(100) SrZnAsF surface in P4/nmm, 4.1 Å slab by r²SCAN → valence band maximum below the vacuum level 4.24 eV
Mg2Cd3SSe4 in R3m, (11-20) surface, 6.3 Å film by HSE → valence band maximum below the vacuum level 6.35 eV
(010) Al₅P₄Sb surface in Cm, 5.9 Å slab by HSE → valence band maximum below the vacuum level 5.88 eV
K3OBr in P4/mbm, (100) surface, 7.3 Å film by GGA-PBEsol → valence band maximum below the vacuum level 2.19 eV
In3N2P in Imm2, (100) surface, 5.6 Å film by BEEF-vdW → valence band maximum below the vacuum level 5.29 eV
HgZnSe₂, (100) slab, thickness ≈ 11 Å, indexed as {10-10} in the underlying hexagonal cell, S substituted for the outermost Se by HSE → valence band maximum below the vacuum level 6.23 eV
BaBi₂F₁₂ in P-1, 2D form, 2 ML by HISS → valence band maximum below the vacuum level 13.19 eV
(001) barite-type strontium sulfate surface, 3.4 Å slab by HSE → valence band maximum below the vacuum level 7.90 eV
(100) YBiSe surface in P4/nmm, 4.2 Å slab by HSE → valence band maximum below the vacuum level 5.10 eV
(100) CdHgS₂ surface in P-4m2, 14.5 Å slab by GGA-PBEsol → valence band maximum below the vacuum level 5.69 eV
LiH2N in C2/c, sheet, 1 layer by MVS → valence band maximum below the vacuum level 4.62 eV
(11-20) SrMg₂As₂ surface in P-3m1, 8.8 Å slab by HSE → valence band maximum below the vacuum level 4.64 eV
(10-10) Pb₅SnS₄Se₂ surface in P-3m1, 3.6 Å slab by GGA-PBEsol → valence band maximum below the vacuum level 4.27 eV
ZrSnSe₄, 2D form by TM (remark: doubtful) → valence band maximum below the vacuum level 5.50 eV
SrCa2Te3 in Immm, (010) surface, 12.8 Å film by r²SCAN → valence band maximum below the vacuum level 4.83 eV
(100) zinc oxide surface in Pnma, 14.2 Å slab by HSE → valence band maximum below the vacuum level 6.75 eV [experiment: ZnO (P63mc): ionisation energy 7.7 eV (hole-blocking layer, quoted as HOMO level)]
Ba2NbN3 in C2/c, (001) surface, 13.1 Å film by HSE → valence band maximum below the vacuum level 4.12 eV
(010) BeZnS₂ surface in Pmn2₁, 7.2 Å slab by GGA-PBEsol → valence band maximum below the vacuum level 6.01 eV
potassium cuprate(III) in Cmcm, (100) face, 8.9 Å slab by HSE → valence band maximum below the vacuum level 4.89 eV
CdHg2Zn2Se5 in I-4m2, (100) surface, 4.2 Å film by HISS → valence band maximum below the vacuum level 6.22 eV
CuPbAsO4 in P-1, (001) surface, 15.0 Å film by HLE16 → valence band maximum below the vacuum level 8.07 eV
(100) AgCu₂PSe₄ surface in I-42m, 8.6 Å slab by GGA-PBEsol → valence band maximum below the vacuum level 5.19 eV
CuV2F12 in P-1, sheet, 2 layers by BEEF-vdW → valence band maximum below the vacuum level 8.49 eV
(010) KH₂N surface in P2₁2₁2, 10.5 Å slab by TASK → valence band maximum below the vacuum level 2.90 eV
(001) LiFeSn₂O₆ surface in C2/c, 5.5 Å slab by HSE (remark: not the ground state) → valence band maximum below the vacuum level 7.42 eV
(010) Cs₂PdS₂ surface in Immm, 7.4 Å slab by HSE → valence band maximum below the vacuum level 4.00 eV
Sb₄Se₃Te₃, 2D form by r²SCAN (remark: doubtful) → valence band maximum below the vacuum level 5.33 eV
Ag₂HfCl₆ in P-31m, 2D form, 4 ML by mTASK (remark: doubtful: the cell may not be fully relaxed) → valence band maximum below the vacuum level 7.04 eV
Al5P3AsSb in R3m, (11-20) surface, 4.0 Å film by HSE → valence band maximum below the vacuum level 6.13 eV
(100) BaZnTiSe₄ surface in P4/nbm, 12.2 Å slab by HSEsol+SOC → valence band maximum below the vacuum level 6.38 eV
(110) In₂AsSb surface in Pmc2₁, 15.4 Å slab by GGA-PBEsol → valence band maximum below the vacuum level 4.66 eV
(010) SrLaAgSTe₂ surface in Cmcm, 7.2 Å slab by r²SCAN → valence band maximum below the vacuum level 4.33 eV